Simulation summary

Crystal & Space group & Functional & Remark & Result \\
\hline
BaSi2O4(OH)2·2H2O & P21/c & DFT-r2SCAN & - & bulk elastic modulus 46 GPa \\
C8H24Cl2S2Sb2Sn & P21/c & r2SCAN+rVV10 & - & energy above the ground-state hull 110 meV per atom; cohesion energy 3.69 eV per atom; crystal density 2.32 g/cm3; formation energy E_f calculated with spin–orbit coupling (SOC) -0.208 eV per atom \\
orthorhombic Li₈La₇Ge₁₀ (lithium lanthanum germanide) & Cmmm & DFT-r2SCAN & - & shear modulus μ 44.4 GPa; modulus of elasticity in tension 107 GPa; Poisson ratio (ν) 0.20; crystal density 5.38 g/cm3; incompressibility K 59.4 GPa; universal elastic anisotropy index 0.33 \\
Pt5ZnAs & P4/mmm & DFT-r2SCAN & metallic, and in good metals electrons carry most of the heat & electronic heat conductivity λ_e at 300 K by the Wiedemann–Franz–Lorenz law 29 W/(m K); B/G ratio 2.94; longitudinal speed of sound 4.30 km s⁻¹; transverse elastic wave velocity v_t 2.08 km s⁻¹; average speed of sound 2.34 km s⁻¹; Debye temperature (Θ_D) 278 K; amorphous limit of the lattice thermal conductivity 0.75 W/(m K) \\
WFe22B6 & F-43m & DFT-r2SCAN & - & Fe–B nearest-neighbor distance 2.10 Å; closest Fe–Fe contact distance 2.35 Å; W–Fe nearest-neighbor distance 2.43 Å \\
monoclinic Mg-Pd compound Mg₂Pd₅ & C2/c & DFT-r2SCAN & - & theoretical band gap E_g 0.00 eV \\
monoclinic Ag₃PbBr₂F₆ & C2/m & DFT-r2SCAN & - & ρλ along the worst axis 110 ×10⁻¹⁶ Ω m²; current spin polarization -58 % \\
tetragonal LaRhAs (lanthanum rhodium arsenide) & I4₁md & DFT-r2SCAN & - & La 5d partial density of states at the Fermi level per eV per La atom 0.37; La 4f partial density of states at the Fermi level per eV per La atom 0.071; Rh 4d partial density of states at the Fermi level per eV per Rh atom 0.55; As 4s partial density of states at the Fermi level per eV per As atom 0.017; As 4p partial density of states at the Fermi level per eV per As atom 0.38 \\
tetragonal Tl₅LaCl₈ (thallium lanthanum chloride) & I4̄ & r2SCAN+rVV10 & - & in-plane (ab) electron effective mass 3.6 m_e; electron effective mass along the c axis 0.80 m_e \\
rhombohedral Li₂YPuO₆ (lithium yttrium plutonium oxide) & R3̄ & r2SCAN shifted to the HSE06 gap & - & static index of refraction (electronic only) 2.17; high-frequency dielectric constant ε_∞ 4.70; real part of the complex refractive index at 589 nm 2.28; birefringence in the long-wavelength limit 0.034; Δn(589 nm) 0.047; Abbe number (ν_d) 12 \\
trigonal GeSiTe₃ & P3̄1m & r2SCAN+rVV10 & - & ρλ along the worst axis 36.6 ×10⁻¹⁶ Ω m² \\
monoclinic CrIrI₆ (chromium iridium iodide) & C2 & r2SCAN+U+rVV10 & - & hole effective mass at 4 degrees from the direction perpendicular to the ab plane 1.4 m_e; m_h* along b 2.2 m_e; effective mass of holes at 4° to the a-axis 5.5 m_e \\